Computed values

According to r²SCAN, HfCoGe<sub>2</sub> in P4/nmm, no. 129 has a ΔE<sub>f</sub> of -0.43 eV atom⁻¹.